DFT results

DFT-r2SCAN predicts that CsScMnBr6 [P312] has a magnetic moment of 0.56 μB per atom.